Ge9Si5 (Cm, #8), Al at the Ge position (Al_Ge) (site 2 of 9), 1 of 27 replaced | LDA (remark: doubtful: it includes the strain energy of another functional's geometry) | substitutional energy 0.3 eV
α-strontium metatantalate, Re at the Ta position (Re_Ta), 1 of 8 replaced | HSE06 | calculated widest DOS gap near the Fermi level EF 1.842 eV | calculated energy of the lowest unoccupied state relative to the highest occupied state 1.444 eV | cell spin magnetic moment 2 μB; vs experiment: undoped SrTa2O6 (orthorhombic, Pnma): band gap = 4.4 eV
ZnCoY2 (110) surface (P4/mmm, #123), slab thickness = 4.8 Å | r²SCAN (remark: doubtful) | density of states within about 0.2 eV of the Fermi energy 1.002 states/eV per atom
HgNaCsTe2 (100) surface (I-4m2, #119), slab thickness = 7.1 Å | HISS+SOC | conduction band minimum below the vacuum level 3.2 eV
BiHgBaNa (110) surface (F-43m, #216), slab thickness = 14.1 Å | r2SCAN+SOC | conduction band minimum below the vacuum level 2.9 eV
AgCu2Cl4 (P-42m), neutral Ag vacancy, 28-atom cell | PBEsol+DMFT | largest lasting magnetic moment of any d shell in the paramagnetic regime 0.005 μB | largest equal-time local magnetic moment of any d shell 0.148 μB
Mo8V2TiHf (Pmm2, #25) | PET-OMat-S (machine-learned potential) | volume 17 Å³/atom
B2 AgLa (110) surface, slab thickness = 15.9 Å | r2SCAN+SOC | electron work function 2.9 eV
Ga2CoZr (Cmcm, #63) | PBEsol | bulk modulus 152 GPa
Ca2MgAu (P4/mmm), neutral Ca-on-Mg antisite, 32-atom cell, from the pure elements | r2SCAN+SOC (remark: doubtful: it includes the strain energy of another functional's geometry) | formation energy E_f 0.3 eV
AgLa2Sr (P4mm, #99), neutral antisite La on the Sr sublattice (La_Sr), 32-atom host supercell | HSE06 | density of states within about 0.4 eV of the Fermi energy 0.988 states/eV per atom
BiLaO2Se (P21/m, #11) | HSEsol+SOC | calculated smallest direct gap 2.769 eV
FeCaBa2O6 (110) surface (Fm-3m, #225), slab thickness = 5.8 Å | PBEsol | γ_surf 1.0 J m⁻²
IrPTe (P213, #198) | r²SCAN | lattice parameter along the a axis 6.063 Å
In7Ir2Ca (I4/mmm, #139) | r²SCAN | lattice parameter along the a axis 4.588 Å | c 21.65 Å
InAlNSb (P3m1), neutral In vacancy, 36-atom cell | r²SCAN | average outward movement of the atoms coordinating the defect site 0.557 Å | displacement d_max of the most displaced host atom 0.558 Å
Zn3Ni2Ti2 (R-3m, #166), Pt at the Ni position (Pt_Ni), 1 of 8 replaced | PET-OMat-S (machine-learned potential) | substitutional energy -0.9 eV
Pb3AgLa5 (P63/mcm, #193) | r2SCAN+SOC | volume 32 Å³/atom
Ni2CaSiAs (100) surface (I4mm, #107), slab thickness = 6.0 Å | r2SCAN+rVV10 (remark: doubtful: it includes the strain energy of another functional's geometry) | γ_surf 1.5 J m⁻²
Nb13Ti3 (Amm2, #38), Ta at the Nb position (Ta_Nb) (site 3 of 7), 1 of 26 replaced | HSE06 (remark: doubtful: the cells may differ in a second way, such as a distortion that only some of them made, so their differences needn't come from the stated change) | density of states within about 0.4 eV of the Fermi energy 1.057 states/eV per atom
HfZrAsP (P-6m2), (11-20) surface, 3.7 Å film | r²SCAN | mean nearest-neighbour distance 2.546 Å | slab thickness between the outermost nuclei 2.712 Å | shortest interatomic distance 2.504 Å
InSbSeTe2 (R-3m, #166), free-standing 2D crystal, 2-layer slab | HSE06+D3 | cleavage energy Ecl 0.2 J m⁻²
SnZrTe2S2, free-standing 2D crystal | HSE06 (remark: doubtful: this k-mesh is coarse for a metal) | electron work function 5.5 eV
Mo6Ta (100) surface (I4/mmm, #139), slab thickness = 7.9 Å | HISS | density of states within about 0.2 eV of the Fermi energy 0.735 states/eV per atom